Calculated properties

Calculations on the product complex of the gas-phase protolysis NbCp(CO)4 + N2H4 → Nb(NH2NH)(CO)4 + CpH (singlet state) with ωB97X-D3(BJ) yield a length of the Nb–C bond that is cleaved in the reaction of 2.88 angstrom, a Mayer bond order of the Nb–C bond broken in the reaction of 0.39, a length of the H–N bond that is cleaved in the reaction of 2.93 angstrom, a Mayer bond order of the H–N bond broken in the reaction of 0.00, a Nb–N distance (bond formed in the reaction) of 2.15 angstrom and a Mayer bond order of the new Nb–N bond made by the reaction of 1.21.
Calculations on an ordered monolayer of the alkyne C8H6 (R-C≡CH → RCC* + ½ H2, R = phenyl) on bare Al(111) (4.84 molecules per nm², 2 per cell) with BEEF-vdW on rev-vdW-DF2 geometries (remark: not checked against measurements) yield a work function of the unfunctionalized surface of 4.27 eV.
Calculations on the reaction N-H* + SiH2(NEt2)2 → N-SiH2(NEt2)* + HNEt2 (first ligand exchange) on AlN(10-10) surface with one NH2 bonded to each topmost Al atom and one H to each topmost N atom (A_cell = 0.93 nm²) with r2SCAN+rVV10 yield a zero-point energy correction to the adsorption energy before reaction of 0.00 eV and a change in zero-point energy from isolated reactants to isolated products of 0.00 eV.
With HSE06 on r2SCAN geometries, we obtain for an O atom (bonded to 1 Ga and 3 Zn; 3.60 Å from the defect) at an O vacancy holding one H (charge -1; as H on metal; the missing O was bonded to 4 Zn; nearest metals Zn at 1.6 Å, Zn at 1.8 Å, Zn at 2.1 Å, Zn at 2.3 Å and Zn at 3.1 Å) in amorphous Ga-Zn oxide (Ga:Zn = 1:5) (remark: such values missed their lab check; a learned potential made the glass; it may ionize in a larger cell; metals trap two of the electrons, and in HSE06 such forms are almost never as stable as charge +1) a ¹⁷O QCC (C_Q) of 3.82 MHz.
Calculations on the etch step Br2(g) → Br (on 1 O) + Br (on 3 Y) (Br2 breaking its Br-Br bond) on clean (111) face of Y2O3 in the bixbyite structure (A_cell = 1.94 nm²) with rev-vdW-DF2//r2SCAN+rVV10 (remark: not checked against measurements) yield a reaction energy from separated reactants to product of -1.84 eV.
With HSE06-D3(BJ)//r2SCAN+rVV10, we obtain for the reaction CH3* + H* → CH4(g) (recombinative desorption) at two top atoms that face each other across a trough (Si-CH3 and Si-H) on H/Si(110) surface, H-covered everywhere but the reaction site (in-plane supercell area 1.25 nm²) (remark: r2SCAN+rVV10 missed its lab check on barriers) an activation barrier from the start of the path of 2.97 eV and a reverse barrier height with respect to the products in their adsorbed state of 1.05 eV.
With r2SCAN ΔSCF on r2SCAN+rVV10 geometries, we obtain for a C atom (bonded to 3 H and C) of intact adsorbed acetic acid on bare α-Al2O3(1-102) (coverage 0.82 per nm²) (remark: at best metastable, as a reacted form is lower) a C 1s core-level binding energy (CLBE, from the surface's pre-adsorption vacuum level, aligned to one measured peak) of 290.50 eV.
Calculations on the reaction H2* → 2 H* on Al/Ir-terminated IrAl(110) precovered with 3.9 Al per nm² (slab cell with a surface area of 1.02 nm²) with optB88-vdW//rev-vdW-DF2 (remark: not checked against measurements) yield a ΔrE for separately adsorbed species of -1.20 eV.
With PBEsol ΔSCF on r2SCAN+rVV10 geometries, we obtain for a surface Ti atom (bonded to H and 5 N; 0.1 Å below the adsorbate-free surface's top heavy atom; one of 2 alike) beside intact adsorbed SiH3(NMe2) on TiN(100) (clean surface) (0.86 nm⁻² coverage) (remark: its lab check passed, but had no case like this; its calibration, in a metal, may not carry over) a binding energy of the Ti 2p3/2 photoemission line (zero at the Fermi level, calibrated using one measured line) of 454.79 eV.
Calculations on the splitting of surface-bound MoNBr3 into surface-bound MoNBr2 and one bromine adatom on the (001) face of beta-Mo2N terminated by molybdenum and nitrogen with harmonic transition-state theory on optB88-vdW//rev-vdW-DF2 (remark: the same calculation in rev-vdW-DF2 missed its lab check on barriers) yield a log10 of the rate constant of the forward reaction in s⁻¹ at 200 °C of 12.1, a log10 of the rate constant of the forward reaction in s⁻¹ at 300 °C of 12.2, a log10 of the rate constant of the forward reaction in s⁻¹ at 400 °C of 12.3 and a log10 of the backward rate constant in site⁻¹ s⁻¹ at 300 °C and unit coverages of 11.2.
Calculations on the band of the bend of NH bonded to Ru and Si (the lower in wavenumber of 2 such; one mode per cell) at the reacting site after the step N-H* + RuCp2 → N-Ru(C5H5)* + CpH on β-Si3N4(0001) functionalized with NH2 at 6.0/nm² and NH at 6.0/nm² (1.5 nm² per periodic cell) with r2SCAN+rVV10 (remark: not checked against measurements; the product may have lower forms; less sure, as it couples to atoms that were held) yield an out-of-plane IR intensity per cell of 1.6 km/mol.
Calculations on the reaction Al(CF3COO)2* + F* → AlF(CF3COO)2(g) at the added Al atom (originally bonded to 5 F) on α-AlF3(01-12) with one added AlF3 unit (1.92 nm² cell) with RPBE//r2SCAN+rVV10 (remark: not checked against measurements) yield a desorption energy of the volatile etch product of 1.68 eV.
Calculations on gaseous RuCpCl(CO) (name: carbonylchloro(cyclopentadienyl)ruthenium) with binary-encounter-Bethe (BEB) theory on G0W0 levels//ωB97X-D3(BJ) (remark: not checked against measurements) yield a total electron ionization cross section at 70 eV of 24.4 Å², a total electron ionization cross section at 100 eV of 23.8 Å², a total electron ionization cross section at 200 eV of 19.1 Å², a total electron ionization cross section at 500 eV of 11.3 Å² and a total electron ionization cross section at 1000 eV of 6.86 Å².
Calculations on Ba at the Ge position in triclinic Ge4SeS3 (P-1, #2) (ordered alloy, Wyckoff position 2i, coordinated by 3 S at an average distance of 2.44 Å) with DD-RSH-CAM yield a sole stable charge state of 0.00 e.
With harmonic transition-state theory on optB88-vdW//rev-vdW-DF2, we obtain for the reaction Cu(hfac)(cod)* → Cu(CF3C(O)CC(CF3)O)(cod)* + H* on Al/Cu-terminated θ-CuAl2(101) (cod: 1,5-cyclooctadiene, hfac: hexafluoroacetylacetonate) (remark: the same calculation in rev-vdW-DF2 missed its lab check on barriers; the surface itself rearranges; the barrier may be too low, as DFT didn't follow the whole path; a much lower path may exist; it probably has a faster way to split) a log10 of the rate constant of the forward reaction in s⁻¹ at 200 °C of -5.2, a log10 of the rate constant of the forward reaction in s⁻¹ at 300 °C of -1.8, a log10 of the rate constant of the forward reaction in s⁻¹ at 400 °C of 0.6, a log10 of the backward rate constant in site⁻¹ s⁻¹ at 300 °C and unit coverages of 3.4 and a log10 of the reactive uptake coefficient per gas-surface collision at T = 300 °C of 0.0.
With r²SCAN, we obtain for diffusion of interstitial F in tetragonal WSi2 (tungsten silicide) (I4/mmm, #139) (F surrounded by 2 Si and 2 W at the rate-determining saddle point for three-dimensional diffusion) (remark: rough, from a coarse k-mesh) a relaxation volume of 15.5 Å3.
Calculations on a metal with a share of the trapped electrons at an O vacancy holding one H (charge -1; with two electrons trapped on metals) in amorphous indium-zinc oxide (5:1 In:Zn) with r2SCAN ΔSCF (remark: not checked against measurements; a learned potential made the glass; without the cell's charged background, about 0.2 eV higher per unit of positive charge; most sites may ionize in a larger cell; some sites aren't minima in HSE06; most sites are probably less stable than at charge +1) yield an In 3d core-level shift (CLS) averaged over 21 In sites and referenced to the mean In binding energy in the defect-free film of -0.30 eV, a minimum In 3d core-level binding-energy shift over 21 In sites (relative to the In mean in the defect-free film) of -0.69 eV, a shift in In 3d core-electron binding energy (ΔCEBE) from the In average of the film without defects, maximum of 21 indium sites of 0.15 eV, an In 3d ⟨ΔEb⟩ over the 5 sites with bonds to 3 O (zero at the mean In binding energy of the film without defects) of -0.22 eV and an In 3d ⟨ΔEb⟩ over the 12 sites with bonds to 4 O (zero at the mean In binding energy of the film without defects) of -0.33 eV.
Calculations on Ca at the Al position in tetragonal GaAlSb2 (P-4m2, #115) (ordered alloy, chemical potentials referenced to the elemental phases) with r2SCAN+rVV10 with HSE06 band edges (remark: not checked against measurements) yield an E_form (EF at midgap) of 0.34 eV and a ground-state defect charge for EF − EV = Eg/2 of -1 e.
With r²SCAN, we obtain for Cu diffusion along the coincidence interface of Ru(0001) with bcc Ta(110) (domain matching at 6:5 surface unit cells, 19.5° twist, Ta carrying strains of 0.2% and -1.8%) (remark: this method missed its lab check; an idealized interface; metastable, as the host can rebuild around the defect) an excess energy of the Cu_Ru–V_Ru defect complex over the most favorable Cu state there of 1.83 eV and a Cu interstitial(cy) energy relative to the Cu ground-state configuration there of 2.68 eV.
Calculations on hexagonal AuSn (P63/mmc, #194) (NiAs structure, sheared on the (10-10) plane in the [-12-10] direction, all other stresses zero) with PBEsol yield a shear stress based on instantaneous area at a shear strain γ of 21% of 2.57 GPa, a shear stress based on instantaneous area at a shear strain γ of 24.5% of 2.63 GPa, a shear stress based on instantaneous area at a shear strain γ of 26.2% of 2.69 GPa and a shear stress based on instantaneous area at a shear strain γ of 28% of 2.84 GPa.
With r²SCAN, we obtain for an O atom (bonded to 1 In and 2 Ga; 2.95 Å from the defect) at an O vacancy holding one H (charge -1; as H on metal; the missing O was bonded to 1 In, 1 Ga and 1 Zn; nearest metals Ga at 1.5 Å, In at 1.8 Å, Zn at 2.3 Å, In at 3.4 Å and Ga at 3.6 Å) in amorphous 1:4:1 indium-gallium-zinc oxide (remark: such values missed their lab check; a learned potential made the glass; metals trap two of the electrons, and in HSE06 such forms are almost never as stable as charge +1) a ¹⁷O QCC (C_Q) of 4.85 MHz and a quadrupole asymmetry parameter η of 0.20.
With ωB97M-V/SMD//B3LYP-D4, we obtain for the aqueous cleavage of the Si-H bond of Si(OH)-H on an edge of a ten-atom cage cut from silicon and capped with H, as on a (100) face (a cluster model of silicon) by HF with H3O⁺ (associative route in 1 M pre-associated etchant with 3 extra explicit solvent waters) (remark: this method missed its lab check) an electronic energy of the entrance-channel complex relative to the separated-reactant asymptote of -42.5 kJ mol⁻¹, an electronic energy of TS1 (Si–F bond formation and H transfer) relative to the separated reactants of -18.6 kJ mol⁻¹, an electronic energy of the intermediate (IM, adduct) relative to the separated-reactant asymptote of -39.2 kJ mol⁻¹, an electronic energy of the second transition state relative to the separated reactants (Si-H breaks and 2 H transfers) of 18.1 kJ/mol and an electronic energy of the exit-channel complex relative to the separated-reactant asymptote of -117.2 kJ mol⁻¹.
With ωB97X-D3(BJ), we obtain for gaseous Pd(OH)(dmap)⁺ (doublet, cation of: (1-dimethylamino-2-propoxo)(hydroxo)palladium) (remark: the ion is at best metastable) a zero point energy (ZPE) of 5.150 eV.
With HSE06 on r2SCAN geometries, we obtain for a Ga atom (bonded to 4 O at 1.81 to 1.88 Å) (the lower in coupling of 2 such) in amorphous gallium-zinc oxide (2:1 Ga:Zn) (non-defective cell, melt-quench realization 5) (remark: such values missed their lab check; a learned potential made the glass) a ⁷¹Ga quadrupole coupling constant (C_Q) of 10.8 MHz.
Calculations on a S–B defect pair (S_Ge–B_Ge) in diamond-cubic germanium (Fd-3m, #227) (lowest-energy configuration for each charge state) with HSE06 yield a lowest principal value of the elastic dipole tensor for q = +1, EF = E_VBM (positive = expansive) of -10.2 eV, an elastic dipole P_mid (intermediate eigenvalue, positive for outward expansion of the crystal), charge +1, EF = VBM of -10.2 eV and a largest eigenvalue of the defect force-dipole tensor at charge +1, with the Fermi level at the valence band edge (positive when the defect expands the lattice) of 1.5 eV.
Calculations on the reaction AsH3(g) → AsH2* + H* (dissociative adsorption) at two atoms of one trimer (bare As and bare As) on clean InAs(111)B-2×2 (1.92 nm² cell) with r2SCAN+rVV10 (remark: not checked against measurements; other bonds change too) yield a reaction energy relative to the separated reactants of 1.07 eV.
With r²SCAN, we obtain for an O atom (bonded to 3 Ga; 2.99 Å from the defect) at an O vacancy holding one H (charge -1; as H on metal; the missing O was bonded to 3 Ga; nearest metals Ga at 1.5 Å, Ga at 1.5 Å, Ga at 1.8 Å, Ga at 3.3 Å and Ga at 3.5 Å) in amorphous Ga-Zn oxide (Ga:Zn = 5:1) (remark: not checked against measurements; a learned potential made the glass; metals trap two of the electrons; without the cell's charged background, about 0.2 eV higher per unit of positive charge; with the core hole its sign may differ) an O 1s XPS binding energy shift (initial-state approximation) referenced to the mean of all O sites in the defect-free film of -0.31 eV and an initial-state oxygen 1s core-electron binding energy minus that of the same atom without the defect of -0.30 eV.
With HSE06 ΔSCF on r2SCAN geometries, we obtain for a Zn atom (with a share of the trapped electrons; neighbours O at 1.95, 1.95 and 2.02 Å; nearest metal Ga at 2.51 Å; 1.42 Å from the defect) at an O vacancy (charge 0; the missing O was bonded to 1 Ga and 3 Zn; nearest metals Zn at 1.4 Å, Ga at 1.7 Å, Zn at 1.9 Å, Zn at 2.4 Å and Zn at 3.4 Å) in amorphous gallium-zinc oxide (1:2 Ga:Zn) (remark: not checked against measurements; a learned potential made the glass) a Zn 2p chemical shift in binding energy, referenced to the average of all Zn sites in the defect-free film of -0.42 eV.
With optB88-vdW//rev-vdW-DF2, we obtain for the Cl-transfer step from adsorbed BHCl to the Rh(100) surface, BHCl* → BH* + Cl* (remark: the same calculation in rev-vdW-DF2 missed its lab check) an ETS − EIS, with the adsorbed reactant as initial state of 0.02 eV.
Calculations on gaseous Ru(acac)2(CO)2 (name: bis(acetylacetonato)dicarbonylruthenium) with binary-encounter-Bethe (BEB) theory on G0W0 levels//ωB97X-D3(BJ) (remark: not checked against measurements) yield a total electron ionization cross section at 8 eV of 0.00266 Å², a total electron ionization cross section at 10 eV of 0.904 Å², a total electron ionization cross section at 12 eV of 2.65 Å², a total electron ionization cross section at 15 eV of 6.25 Å², a total electron ionization cross section at 20 eV of 15.3 Å² and a total electron ionization cross section at 30 eV of 29.0 Å².
With r2SCAN+rVV10, we obtain for a free-standing (100) film of 6 cation layers cut from polar orthorhombic (Pca21) ZrO2 (polar axis c, 1×2 cell, bare, doped with 2 In for Zr and 1 O vacancy per 51 Å² cell, dopants in the second cation layer) (remark: not checked against measurements) a mean doping-induced bond-vector change in cation layer 1 from the dopant-side face of 0.56 angstrom, a mean doping-induced bond-vector change in cation layer 2 from the dopant-side face of 0.36 angstrom, a mean doping-induced bond-vector change in cation layer 3 from the dopant-side face of 0.11 angstrom, a mean doping-induced bond-vector change in cation layer 4 from the dopant-side face of 0.04 angstrom, a mean doping-induced bond-vector change in cation layer 5 from the dopant-side face of 0.02 angstrom and a mean doping-induced bond-vector change in cation layer 6 from the dopant-side face of 0.02 angstrom.
With rev-vdW-DF2, we obtain for a 2-atom Co cluster on α-cristobalite SiO2(101) with 4.9 Cl per nm² (lowest form found, unreacted with the surface) (remark: the same calculation in r2SCAN+rVV10 missed its lab check; an atom lies within the surface; includes the cost of raising sunken adatoms to the surface; rests on an intact structure that is metastable against reacting with the surface) an energy gain per atom on clustering of isolated adatoms (positive if clustering is favorable) of 0.56 eV and an energy cost of splitting off one atom as an isolated adatom of 1.11 eV.